First-principles data

* melt-quenched amorphous InGaZnO4 (quench rate 270 K/ps), O atom (of a hydroxyl; neighbours Zn at 1.97 Å (which has 5 O), In at 2.13 Å (6 O); H at 0.984 Å; 0.98 Å from the defect) at interstitial H (charge +1; as a hydroxyl; nearest metals Zn at 2.3 Å, In at 2.6 Å, Ga at 2.6 Å, Zn at 2.7 Å and In at 3.0 Å), 1 eV line broadening, absolute energy scale set by the measured peak of ZnO: r2SCAN with half a core hole (remark: not checked against measurements; a learned potential made the glass) peak absorption cross section at the oxygen K edge (1st peak out of 4) 0.64 Mb, maximum cross-section σ_max of O K-edge absorption peak 2 of 4 1.13 Mb, O K-edge XANES intensity at the top of peak 3 of 4 (as a cross section) 1.13 Mb, absolute height of the 4th of 4 oxygen K-edge XAS peaks 0.54 Mb
* amorphous In-Ga-Zn oxide (In:Ga:Zn = 4:2:3), O atom (neighbours In at 2.12 Å (which has 5 O), In at 2.16 Å (6 O), In at 2.25 Å (6 O), In at 2.37 Å (6 O)), defect-free, quenched sample 1, 1 eV broadening, energy scale calibrated to ZnO's measured peak: r2SCAN with a full core hole (remark: not checked against measurements; a learned potential made the glass) peak absorption cross section at the oxygen K edge (1st peak out of 2) 1.14 Mb, maximum cross-section σ_max of O K-edge absorption peak 2 of 2 0.73 Mb
* amorphous In-Ga-Zn-O (In:Ga:Zn = 2:2:1), O atom (of a hydroxyl; neighbours In at 2.22 Å (which has 5 O), In at 2.28 Å (6 O), In at 2.42 Å (5 O); H at 0.973 Å; 0.97 Å from the defect) at interstitial H (charge +1; as a hydroxyl; nearest metals In at 2.6 Å, In at 2.8 Å, In at 2.9 Å, In at 3.0 Å and Ga at 3.1 Å), 1 eV line broadening, absolute energy scale set by the measured peak of ZnO: r2SCAN with half a core hole (remark: not checked against measurements; a learned potential made the glass) peak absorption cross section at the oxygen K edge (1st peak out of 3) 0.71 Mb, maximum cross-section σ_max of O K-edge absorption peak 2 of 3 1.04 Mb, O K-edge XANES intensity at the top of peak 3 of 3 (as a cross section) 0.53 Mb
* amorphous In2O3, mean spectrum of 8 random O atoms, non-defective cell, melt-quench realization 1, spectrum broadened by 1 eV, photon energies calibrated using the experimental ZnO peak: r2SCAN with a full core hole (remark: not checked against measurements; a learned potential made the glass) peak absorption cross section at the oxygen K edge (1st peak out of 2) 1.06 Mb, maximum cross-section σ_max of O K-edge absorption peak 2 of 2 0.74 Mb
* amorphous In-Ga-Zn oxide (In:Ga:Zn = 2:1:1), O atom (neighbours Zn at 1.92 Å (which has 4 O), In at 2.03 Å (6 O), In at 2.13 Å (6 O); 3.4 Å from the defect) at an O vacancy (charge 0; the missing O was bonded to 2 In and 2 Zn; nearest metals In at 1.3 Å, In at 1.8 Å, Zn at 2.3 Å, Zn at 2.7 Å and Ga at 3.5 Å), 1 eV broadening, energy scale calibrated to ZnO's measured peak: r2SCAN with a full core hole (remark: not checked against measurements; a learned potential made the glass; includes a lasting rearrangement of the glass) peak absorption cross section at the oxygen K edge (1st peak out of 3) 1.01 Mb, maximum cross-section σ_max of O K-edge absorption peak 2 of 3 0.84 Mb, O K-edge XANES intensity at the top of peak 3 of 3 (as a cross section) 0.37 Mb
* amorphous In-Ga-Zn oxide (In:Ga:Zn = 10:1:1), O atom (neighbours In at 2.10 Å (which has 6 O), Ga at 2.11 Å (5 O), In at 2.16 Å (6 O), In at 2.17 Å (6 O)), defect-free, quenched sample 2, 1 eV broadening, energy scale calibrated to ZnO's measured peak: r2SCAN with a full core hole (remark: not checked against measurements; a learned potential made the glass) peak absorption cross section at the oxygen K edge (1st peak out of 3) 0.90 Mb, maximum cross-section σ_max of O K-edge absorption peak 2 of 3 0.95 Mb, O K-edge XANES intensity at the top of peak 3 of 3 (as a cross section) 0.34 Mb
* amorphous In-Ga-Zn oxide (In:Ga:Zn = 1:3:2), O atom (neighbours Ga at 1.89 Å (which has 4 O), Ga at 2.08 Å (5 O), Zn at 2.09 Å (4 O), Zn at 2.12 Å (5 O)), defect-free, quenched sample 3, 1 eV broadening, energy scale calibrated to ZnO's measured peak: r2SCAN with a full core hole (remark: not checked against measurements; a learned potential made the glass) peak absorption cross section at the oxygen K edge (1st peak out of 3) 1.19 Mb, maximum cross-section σ_max of O K-edge absorption peak 2 of 3 1.06 Mb, O K-edge XANES intensity at the top of peak 3 of 3 (as a cross section) 0.63 Mb
* amorphous Ga2O3, O atom (neighbours Ga at 1.86 Å (which has 5 O), Ga at 1.88 Å (4 O), Ga at 1.90 Å (5 O)), lower-energy rearrangement of defect-free quenched sample 4, with a broadening of 1 eV, photon energies calibrated to the peak measured for ZnO: LAK with a full core hole on r2SCAN geometries (remark: not checked against measurements; a learned potential made the glass) peak absorption cross section at the oxygen K edge (1st peak out of 2) 1.31 Mb, maximum cross-section σ_max of O K-edge absorption peak 2 of 2 0.59 Mb
* amorphous In-Ga-Zn-O (In:Ga:Zn = 5:1:6), O atom (of a hydroxyl; neighbours Zn at 2.09 Å (which has 4 O), In at 2.32 Å (6 O), In at 2.39 Å (5 O); H at 0.968 Å; 0.97 Å from the defect) at interstitial H (charge +1; as a hydroxyl; nearest metals Zn at 2.6 Å, In at 2.7 Å, In at 2.7 Å, In at 2.9 Å and Zn at 2.9 Å), 1 eV line broadening, absolute energy scale set by the measured peak of ZnO: r2SCAN with half a core hole (remark: not checked against measurements; a learned potential made the glass) peak absorption cross section at the oxygen K edge (1st peak out of 3) 1.14 Mb, maximum cross-section σ_max of O K-edge absorption peak 2 of 3 0.87 Mb, O K-edge XANES intensity at the top of peak 3 of 3 (as a cross section) 0.87 Mb
* amorphous In-Ga-Zn-O (In:Ga:Zn = 1:3:6), O atom (of a hydroxyl; neighbours Ga at 1.91 Å (which has 5 O), In at 2.23 Å (6 O), Zn at 2.24 Å (6 O); H at 0.994 Å; 0.99 Å from the defect) at interstitial H (charge +1; as a hydroxyl; nearest metals Ga at 2.3 Å, Zn at 2.5 Å, In at 2.6 Å, In at 2.9 Å and Ga at 2.9 Å), 1 eV line broadening, absolute energy scale set by the measured peak of ZnO: r2SCAN with half a core hole (remark: not checked against measurements; a learned potential made the glass) peak absorption cross section at the oxygen K edge (1st peak out of 3) 0.73 Mb, maximum cross-section σ_max of O K-edge absorption peak 2 of 3 1.46 Mb, O K-edge XANES intensity at the top of peak 3 of 3 (as a cross section) 0.49 Mb
* a-InZnO (In:Zn = 1:1), O atom (neighbours Zn at 1.92 Å (which has 4 O), Zn at 1.96 Å (4 O), Zn at 2.04 Å (5 O), In at 2.21 Å (5 O)), non-defective cell, melt-quench realization 4, spectrum broadened by 1 eV, photon energies calibrated using the experimental ZnO peak: r2SCAN with a full core hole (remark: not checked against measurements; a learned potential made the glass) peak absorption cross section at the oxygen K edge (1st peak out of 3) 0.99 Mb, maximum cross-section σ_max of O K-edge absorption peak 2 of 3 0.86 Mb, O K-edge XANES intensity at the top of peak 3 of 3 (as a cross section) 0.61 Mb
* a-InZnO (In:Zn = 1:3), O atom (neighbours Zn at 1.91 Å (which has 4 O), Zn at 2.06 Å (5 O), Zn at 2.08 Å (4 O), In at 2.15 Å (5 O)), non-defective cell, melt-quench realization 1, spectrum broadened by 1 eV, photon energies calibrated using the experimental ZnO peak: r2SCAN with a full core hole (remark: not checked against measurements; a learned potential made the glass) peak absorption cross section at the oxygen K edge (1st peak out of 3) 0.86 Mb, maximum cross-section σ_max of O K-edge absorption peak 2 of 3 0.81 Mb, O K-edge XANES intensity at the top of peak 3 of 3 (as a cross section) 0.69 Mb
* amorphous In-Ga-Zn-O (In:Ga:Zn = 4:1:1), O atom (neighbours In at 2.10 Å (which has 6 O), In at 2.11 Å (5 O), Zn at 2.14 Å (4 O), In at 2.18 Å (4 O); 2.7 Å from the defect) at an O vacancy (charge 0; the missing O was bonded to 3 In and 1 Zn; nearest metals Zn at 1.9 Å, In at 2.0 Å, In at 2.1 Å, In at 2.3 Å and In at 3.7 Å), 1 eV line broadening, absolute energy scale set by the measured peak of ZnO: LAK with a full core hole on r2SCAN geometries (remark: not checked against measurements; a learned potential made the glass; it may ionize in a larger cell) peak absorption cross section at the oxygen K edge (1st peak out of 4) 0.74 Mb, maximum cross-section σ_max of O K-edge absorption peak 2 of 4 0.67 Mb, O K-edge XANES intensity at the top of peak 3 of 4 (as a cross section) 0.58 Mb, absolute height of the 4th of 4 oxygen K-edge XAS peaks 0.47 Mb
* amorphous In-Ga-Zn-O (In:Ga:Zn = 1:2:1), O atom (neighbours Ga at 1.82 Å (which has 4 O), Ga at 1.89 Å (5 O), In at 2.09 Å (5 O); 2.66 Å from the defect) at an O vacancy (charge 0; the missing O was bonded to 1 In, 2 Ga and 1 Zn; nearest metals Ga at 1.6 Å, In at 1.7 Å, Ga at 2.5 Å, Zn at 2.6 Å and In at 3.8 Å), 1 eV line broadening, absolute energy scale set by the measured peak of ZnO: r2SCAN with a full core hole (remark: not checked against measurements; a learned potential made the glass) peak absorption cross section at the oxygen K edge (1st peak out of 2) 1.03 Mb, maximum cross-section σ_max of O K-edge absorption peak 2 of 2 0.80 Mb
* a-InGaO (In:Ga = 1:1), O atom (neighbours Ga at 1.87 Å (which has 4 O), In at 2.15 Å (6 O), In at 2.19 Å (6 O); 3.26 Å from the defect) at an O vacancy (charge +2; the missing O was bonded to 1 In and 2 Ga; nearest metals Ga at 1.8 Å, In at 2.3 Å, Ga at 2.7 Å, Ga at 2.8 Å and In at 3.2 Å), 1 eV line broadening, absolute energy scale set by the measured peak of ZnO: r2SCAN with half a core hole (remark: not checked against measurements; a learned potential made the glass; includes a lasting rearrangement of the glass) peak absorption cross section at the oxygen K edge (1st peak out of 3) 0.94 Mb, maximum cross-section σ_max of O K-edge absorption peak 2 of 3 1.04 Mb, O K-edge XANES intensity at the top of peak 3 of 3 (as a cross section) 0.49 Mb
* amorphous In-Ga-Zn oxide (In:Ga:Zn = 3:1:2), O atom (of a hydroxyl; neighbours Zn at 2.02 Å (which has 4 O), In at 2.13 Å (5 O), In at 2.38 Å (5 O); H at 0.970 Å; 0.97 Å from the defect) at interstitial H (charge +1; as a hydroxyl; nearest metals Zn at 2.5 Å, In at 2.5 Å, Zn at 2.7 Å, In at 2.8 Å and Ga at 3.5 Å), 1 eV broadening, energy scale calibrated to ZnO's measured peak: r2SCAN with half a core hole (remark: not checked against measurements; a learned potential made the glass; includes a lasting rearrangement of the glass) peak absorption cross section at the oxygen K edge (1st peak out of 3) 1.41 Mb, maximum cross-section σ_max of O K-edge absorption peak 2 of 3 0.76 Mb, O K-edge XANES intensity at the top of peak 3 of 3 (as a cross section) 0.57 Mb
* a-InGaO (In:Ga = 3:1), mean spectrum of 8 random O atoms, non-defective cell, melt-quench realization 2, spectrum broadened by 1 eV, photon energies calibrated using the experimental ZnO peak: r2SCAN with half a core hole (remark: not checked against measurements; a learned potential made the glass) peak absorption cross section at the oxygen K edge (1st peak out of 2) 0.92 Mb, maximum cross-section σ_max of O K-edge absorption peak 2 of 2 0.90 Mb
* amorphous In-Ga-Zn oxide (In:Ga:Zn = 2:1:2), O atom (neighbours Ga at 1.82 Å (which has 5 O), Zn at 1.87 Å (4 O), Zn at 1.95 Å (5 O)), defect-free, quenched sample 2, 1 eV broadening, energy scale calibrated to ZnO's measured peak: LAK with a full core hole on r2SCAN geometries (remark: not checked against measurements; a learned potential made the glass) peak absorption cross section at the oxygen K edge (1st peak out of 4) 1.02 Mb, maximum cross-section σ_max of O K-edge absorption peak 2 of 4 1.03 Mb, O K-edge XANES intensity at the top of peak 3 of 4 (as a cross section) 0.49 Mb, absolute height of the 4th of 4 oxygen K-edge XAS peaks 0.44 Mb
* amorphous In-Ga-Zn-O (In:Ga:Zn = 1:1:4), O atom (neighbours Ga at 1.84 Å (which has 4 O), Zn at 1.91 Å (4 O), Zn at 1.94 Å (4 O)), non-defective cell, melt-quench realization 4, spectrum broadened by 1 eV, photon energies calibrated using the experimental ZnO peak: r2SCAN with a full core hole (remark: not checked against measurements; a learned potential made the glass) peak absorption cross section at the oxygen K edge (1st peak out of 2) 0.89 Mb, maximum cross-section σ_max of O K-edge absorption peak 2 of 2 1.24 Mb
* amorphous In-Ga-Zn oxide (In:Ga:Zn = 3:1:1), O atom (neighbours Ga at 1.84 Å (which has 4 O), In at 2.08 Å (5 O), In at 2.16 Å (6 O)), defect-free, quenched sample 4, 1 eV broadening, energy scale calibrated to ZnO's measured peak: LAK with a full core hole on r2SCAN geometries (remark: not checked against measurements; a learned potential made the glass) peak absorption cross section at the oxygen K edge (1st peak out of 2) 0.93 Mb, maximum cross-section σ_max of O K-edge absorption peak 2 of 2 0.74 Mb